formula & space group & case & theory & remark & result \\
\hline
α-GaN & - & Zn–Be complex (ZnGa–BeGa), net spin 1 μB at charge +1 and 0 μB at charge 0 & r2SCAN & one charge is never the lowest (negative U); such values missed their lab check & effective phonon energy (charge +1, along the +1/0 configuration coordinate) 48 meV; relaxation energy (charge 0, from the geometry of charge +1) 1.03 eV; Huang Rhys factor (charge 0, from the geometry of charge +1) 23; effective phonon energy (charge 0, along the +1/0 configuration coordinate) 40 meV; emission width at 0 K (electron capture at charge +1) 0.55 eV \\
the gas-phase reaction HfI4 + SiCl(OSiH3)3 → HfClI3 + SiI(OSiH3)3 & - & second reactant: a molecular model of a chloride; surface modeled: silica & ωB97M-V//ωB97X-D3(BJ) & not checked against measurements & Gibbs energy of reaction at 100 °C and 1 bar 0.1 kJ/mol; Gibbs energy of reaction at 200 °C and 1 bar -1.7 kJ/mol; Gibbs energy of reaction at 300 °C and 1 bar -3.5 kJ/mol; Gibbs energy of reaction at 400 °C and 1 bar -5.5 kJ/mol \\
antiparallel bilayer of CdI2-type ZnBr2 on HfSe2 in AbC CbA stacking & - & sites lettered from the bottom, anions in capitals, strained to a common lattice & rev-vdW-DF2 & not checked against measurements; sensitive to the choice of valence shells & energy relative to AbC AcB stacking 64.05 meV per unit cell; interlayer spacing between the facing atomic planes 3.736 Å \\
InGaZnO4 & P2/m & Li on Zn's site next to interstitial F, with its cations ordered, net spin 1 μB at charge -1 and 0 μB at charge -2 & r2SCAN & the pair isn't bound at some charges; from an extrapolated curve; such barriers missed their lab check, and real ones can be far lower & Marcus capture barrier (electron capture at charge -1) 0.02 eV; classical capture barrier from the configuration-coordinate curves (hole capture at charge -2) 0.02 eV; Marcus capture barrier (hole capture at charge -2) 0.00 eV \\
theta-Al$_{2}$O$_{3}$ & - & Si–Hf complex (SiAl–HfAl), charge +1, spin 1/2, on the Al site with 4 O at a mean 1.77 Å and the Al site with 6 O at a mean 1.93 Å, about Cs symmetry, nucleus: Al with 6 O at 1.81 to 2.00 Å, 3.05 Å from the atom with the most spin, mean of 2 alike & HSE06 & this charge is never the stable one; the isotropic part lacks core polarization & principal ²⁷Al hyperfine value (smallest in size) 62.5 MHz; principal ²⁷Al hyperfine value (middle in size) 62.9 MHz; principal ²⁷Al hyperfine value (largest in size) 67.9 MHz \\
PtAl$_{2}$ & Fm-3m & Au dopant on a Pt site (AuPt), rich limits set by the pure elements or spontaneous vacancies, ignoring other compounds & r2SCAN & not checked against measurements & solution energy (Pt-rich, Au from bulk Au) 1.37 eV; solution energy (Al-rich, Au from bulk Au) -1.53 eV \\
pristine Ge(001)(2×1) & - & band of the Ge-B stretch of BH2 bonded to two Ge (the lower in wavenumber of 2 such; one mode per cell) at the reacting site after the step BH3(g) → BH2* + H* (at the two atoms of one dimer (bare Ge and bare Ge)), 2.6 nm² cell & PBEsol & not checked against measurements; other bonds also changed, which the equation doesn't show; the product may have lower forms & infrared intensity (per cell, field normal to the surface) 0.4 km/mol \\
m-HfO$_{2}$ & - & S–La complex (SO–LaHf), charge -1, on the O site with 3 Hf at 2.04 to 2.14 Å, atom: Hf with 6 O at 2.06 to 2.23 Å and 1 S at 2.42 Å, 2.4 Å from the defect & PBEsol ΔSCF on r²SCAN geometries & such values missed their lab check, which had only other elements; the frozen core may make Hf's shifts 10 to 20% too large & core-level Hf 4f binding-energy shift (relative to the perfect crystal) -0.47 eV \\
hydroxylated β-Ga$_{2}$O$_{3}$(010) with 5.8 terminal and 5.8 bridging OH/nm² & - & reaction O-H* + O-ZnEt* → (O)2Zn* + C2H6 (later ligand exchange; following O-H* + ZnEt2 → O-ZnEt* + C2H6; the grafted Zn is bonded to one O and two OH of the surface), 1.37 nm² cell & rev-vdW-DF2//r²SCAN+rVV10 & not checked against measurements & reaction energy (to the separated products) -0.03 eV; reaction energy (to the adsorbed products, before desorption) -0.30 eV; desorption energy of the gaseous product 0.27 eV \\
shorted FeCAP made of (001)-oriented Pca21 ZrO$_{2}$ and W(110) electrodes & - & 8 cation planes thick, bcc W strained to fit the film, abrupt single-domain model, polarization counted from cubic fluorite, with 1 O removed for each outermost cation at its top interface, polarized toward the top interface, planes counted from the interface that the polarization points away from & r²SCAN+rVV10 & not checked against measurements & out-of-plane polar cation-anion offset in cation plane 2 0.21 Å; out-of-plane polar cation-anion offset in cation plane 3 0.22 Å; out-of-plane polar cation-anion offset in cation plane 4 0.23 Å; out-of-plane polar cation-anion offset in cation plane 5 0.23 Å; out-of-plane polar cation-anion offset in cation plane 6 0.22 Å; out-of-plane polar cation-anion offset in cation plane 7 0.21 Å \\
AbA/BaB/CbC/BcB/CbC stacking of 5-layer WSe$_{2}$ & - & sites lettered from the bottom, anions in capitals & optB86b-vdW & not checked against measurements; sensitive to the choice of valence shells & interlayer binding energy (per interface) 25.28 meV/Å² \\
bare β-Si3N4(10-10) & - & C atom (in C5H7O2; bonded to O and 2 C; one of 2 alike) of reacted acetylacetone (enol) (split into C5H7O2 (on Si) and H (on N)), coverage 0.76 per nm² & PBEsol ΔSCF on r²SCAN+rVV10 geometries & its lab check passed, but had no case like this; other products may be lower; less sure, as electrons probably drifted into a level that the hole pulls down & core-level C 1s binding energy (from the vacuum level of the adsorbate-free surface, calibrated to one measured line) 292.23 eV \\